1. hcp rhodium: DFT (r2SCAN) (remark: without LO-TO splitting) highest-frequency Γ mode without LO–TO splitting 246 1/cm
2. Li8Se3O (Pm-3m): MACE-MPA-0 (machine-learned potential) (remark: without LO-TO splitting) highest-frequency Γ mode without LO–TO splitting 479 1/cm